Computed values

- α-cristobalite SiO₂(101) with 4.9 Q3 silanols (single Si-OH) per nm², reaction O-VO(OiPr)2* + H2O → O-V(OH)2(OiPr)2* (addition across a double bond; following O-H* + VO(OiPr)3 → O-VO(OiPr)2* + iPrOH; the grafted V is bonded to one O of the surface), 1.63 nm² cell: transition-state theory on RPBE//r2SCAN+rVV10 (remark: not checked against measurements; a higher saddle may lie on the way) log10 of the rate coefficient in s⁻¹ for crossing the barrier out of the adsorbed state at 300 °C 0.6, log10 of the rate coefficient in s⁻¹ for crossing the barrier out of the adsorbed state at 400 °C 2.2
- slab of Ge(111) whose top-layer atoms are each capped with one H, etch step (*Ge)GeHCl2 + HF(g) + H2O(g) → *GeH + GeHCl2F(g) + H2O(g) (HF breaking the last Ge-Ge back bond, with H2O as the proton's relay), 1.25 nm² cell: transition-state theory on RPBE//r2SCAN+rVV10 (remark: r2SCAN+rVV10 missed its lab check on barriers; a lower path may exist; this method's largest rise lies between other states) common logarithm of the rate coefficient in s⁻¹ for crossing the barrier from the adsorbed state at 25 °C -19.4, common logarithm of the rate coefficient in s⁻¹ for crossing the barrier from the adsorbed state at 250 °C -6.3
- NH₂/NH-terminated β-Si₃N₄(0001) (6.0 and 6.0 nm⁻², respectively), etch step (*N)SiF3 + HF(g) + H2O(g) → *NH + H2O(g) + SiF4(g) (HF breaking the last Si-N back bond, with H2O as the proton's relay; once the site has reacted with 2 HF; the site also has a dative bond), 1.50 nm² cell: transition-state theory on ωB97M-V//r2SCAN+rVV10 with a CCSD(T) cluster correction (remark: r2SCAN+rVV10 missed its lab check on barriers; the reference surface relaxed to a lower form) log10 of the unimolecular rate constant in s⁻¹ at 25 °C, adsorbed state to transition state -10.5, log10 of the unimolecular rate constant in s⁻¹ at 250 °C, adsorbed state to transition state -0.5, log10 of the unimolecular rate constant in s⁻¹ at 600 °C, adsorbed state to transition state 4.8